Calculated properties

formula, case, functional, remark, total electron impact ionisation cross-section at 10 eV [Å²], total electron impact ionisation cross-section at 12 eV [Å²], total electron impact ionisation cross-section at 15 eV [Å²], total electron impact ionisation cross-section at 20 eV [Å²], total electron impact ionisation cross-section at 30 eV [Å²], total electron impact ionisation cross-section at 50 eV [Å²]
gaseous SnCl3(NHtBu), name: (tert-butylamido)trichlorotin, binary-encounter-Bethe (BEB) theory on G0W0 levels//ωB97X-D3(BJ), not checked against measurements, 0.0339, 0.340, 3.30, 9.78, 18.8, 25.9
gaseous RhS2, name: rhodium disulfide, binary-encounter-Bethe (BEB) theory on G0W0 levels//ωB97X-D3(BJ), "not checked against measurements; a ground state's spin is unsure; a species has a lower, rearranged form", 0.347, 1.54, 3.85, 7.00, 10.9, 13.6
gaseous PhEt, name: ethylbenzene, binary-encounter-Bethe (BEB) theory on G0W0 levels//ωB97X-D3(BJ), not checked against measurements, 0.342, 1.07, 3.16, 7.55, 14.0, 19.2
gaseous AlCl2(hmds), name: (bis(trimethylsilyl)amido)dichloroaluminium, binary-encounter-Bethe (BEB) theory on Hartree-Fock orbitals with an ωB97M-V threshold, not checked against measurements, 0.136, 0.491, 3.03, 10.9, 22.0, 31.0
gaseous CClI2, name: chlorodiiodomethyl radical, binary-encounter-Bethe (BEB) theory on G0W0 levels//ωB97X-D3(BJ), not checked against measurements, 0.276, 1.67, 4.36, 8.40, 13.2, 16.1
gaseous SiF3(NiPr2), name: (diisopropylamino)trifluorosilane, binary-encounter-Bethe (BEB) theory on G0W0 levels//ωB97X-D3(BJ), not checked against measurements, 0.0812, 0.331, 1.74, 6.44, 14.5, 21.8
gaseous SnH3(tBu), name: (tert-butyl)trihydridotin, binary-encounter-Bethe (BEB) theory on G0W0 levels//ωB97X-D3(BJ), not checked against measurements, 0.0840, 0.573, 2.63, 6.89, 12.6, 16.7
gaseous InMe2(OMe), name: methoxodimethylindium, binary-encounter-Bethe (BEB) theory on G0W0 levels//ωB97X-D3(BJ), not checked against measurements, 0.121, 0.822, 2.33, 5.83, 10.8, 15.1
gaseous AsH2(NHMe), name: (methylamino)arsine, binary-encounter-Bethe (BEB) theory on G0W0 levels//ωB97X-D3(BJ), not checked against measurements, 0.0916, 0.731, 1.97, 4.41, 7.78, 10.2
gaseous SiCl(OMe)2, name: chlorodimethoxosilicon, binary-encounter-Bethe (BEB) theory on G0W0 levels//ωB97X-D3(BJ), not checked against measurements, 0.151, 0.431, 1.91, 5.21, 10.2, 14.5
gaseous NiCpF, name: (cyclopentadienyl)fluoronickel, binary-encounter-Bethe (BEB) theory on G0W0 levels//ωB97X-D3(BJ), not checked against measurements, 0.104, 0.587, 1.79, 4.63, 9.22, 13.6
gaseous Se(OiPr)2, name: diisopropoxoselenium, binary-encounter-Bethe (BEB) theory on Hartree-Fock orbitals with an ωB97M-V threshold, not checked against measurements, 0.386, 0.864, 2.39, 6.94, 14.1, 20.4